DFT (LDA) run on polar orthorhombic (Pca21) HfO2 with Gd on 12.5% of the cation sites and compensating vacancies on 3.12% of the O sites, (111) film, -2% biaxial strain, Hf28Gd4O62 SQS cell, single domain, axis 1 = long axis, axis 3 ∥ P (fluorite reference) (remark: not checked against measurements) finished: piezoelectric constant e33 = -1.27 C/m², piezoelectric constant e31 = -0.36 C/m², piezoelectric constant e32 = -1.05 C/m², piezoelectric constant e15 = 0.17 C/m², piezoelectric constant e24 = 0.73 C/m²
DD-PBE0 on HSE06 geometries run on monoclinic HfO2, vacancy–vacancy defect pair (V_O–V_Hf), charge -3, spin 1/2, on the O site with 3 Hf at a mean 2.08 Å, about C1 symmetry, nucleus: Hf with 7 O at 2.05 to 2.25 Å, 3.37 Å from the atom with the most spin (remark: hardly checked against measurements for such a metal; the orbital term is left out, and may be large; the isotropic part lacks core polarization) finished: isotropic ¹⁷⁷Hf hyperfine coupling a = 23.5 MHz, axial ¹⁷⁷Hf hyperfine coupling b (A∥ = a + 2b) = -0.52 MHz